First-principles data

| formula | space group | method | result |
|---|---|---|---|
| HfNb3CN3 | Pm-3m | LDA (VWN) | DOS within ~0.2 eV of EF 0.456 states/eV per atom |
| Al2LaBaO6 | Fm-3m | OFR2 | DOS within ~0.2 eV of EF 0.779 states/eV per atom |
| AlNiZnHf | F-43m | LDA | DOS within ~0.2 eV of EF 0.360 states/eV per atom; average band velocity magnitude at EF 6.132 10⁵ m/s |
| TiNb2SiC4 | P3m1 | LAK | DOS within ~0.2 eV of EF 0.443 states/eV per atom |